## BaCu2Se2 (I4/mmm)
full matrix elements in PBEsol, on HSE06's bands results
electron mobility from full matrix elements: 82 cm²/(V s)

## tetragonal CuAlTe2 (P-4m2), carriers: electrons
full matrix elements in PBEsol, on HSE06's bands results
electron mobility from full matrix elements: 850 cm²/(V s)

## orthorhombic MgZnGeO4 (Imma), carriers: electrons
full matrix elements in PBEsol, on HSE06's bands results
electron mobility from full matrix elements: 220 cm²/(V s)

## hexagonal AlTe (P63/mmc), carriers: electrons
full matrix elements in PBEsol, on HSE06's bands results
electron mobility from full matrix elements: 92 cm²/(V s)

## cubic LiTaIrGa (F-43m), carriers: electrons
full matrix elements in PBEsol, on HSE06's bands results
electron mobility from full matrix elements: 310 cm²/(V s)

## orthorhombic Zn2AlAsSe2 (Cmc21), carriers: electrons
full matrix elements in PBEsol, on HSE06's bands results
electron mobility from full matrix elements: 1000 cm²/(V s)

## corundum-type Ga2O3, carriers: electrons
full matrix elements in PBEsol, on HSE06's bands results
electron mobility from full matrix elements: 420 cm²/(V s)

## Ga3AlO6 (R3), carriers: electrons
full matrix elements in PBEsol, on HSE06's bands results
electron mobility from full matrix elements: 330 cm²/(V s)

## orthorhombic BiSbSe3 (Pnma), carriers: electrons
full matrix elements in PBEsol, on HSE06's bands results
electron mobility from full matrix elements: 63 cm²/(V s)

## CsRhTe2 (R-3m), carriers: electrons
full matrix elements in PBEsol, on HSE06's bands results
electron mobility from full matrix elements: 930 cm²/(V s)

## trigonal CsPrMgCd2S5 (P3m1), carriers: electrons
full matrix elements in PBEsol, on HSE06's bands results
electron mobility from full matrix elements: 100 cm²/(V s)

## rhombohedral LaBiO3 (R-3), carriers: electrons
full matrix elements in PBEsol, on HSE06's bands results
electron mobility from full matrix elements: 23 cm²/(V s)

## cubic BAs, carriers: both
full matrix elements in PBEsol, on HSE06's bands results
electron mobility from full matrix elements: 1600 cm²/(V s)
hole mobility from full matrix elements: 2400 cm²/(V s)

## GeSi3C4 (P-4m2), carriers: electrons
full matrix elements in PBEsol, on HSE06's bands results
electron mobility from full matrix elements: 1800 cm²/(V s)

## rutile GeO2 (P42/mnm), carriers: electrons
full matrix elements in PBEsol, on HSE06's bands results
electron mobility from full matrix elements: 410 cm²/(V s)

## orthorhombic ErTeI (Pmmn)
full matrix elements in PBEsol, on HSE06's bands results
electron mobility from full matrix elements: 22 cm²/(V s)

## c-Zr3N4 (I-43d)
full matrix elements in PBEsol, on HSE06's bands results
electron mobility from full matrix elements: 450 cm²/(V s)

## rhombohedral TbBiO3 (R3c)
full matrix elements in PBEsol, on HSE06's bands results
electron mobility from full matrix elements: 23 cm²/(V s)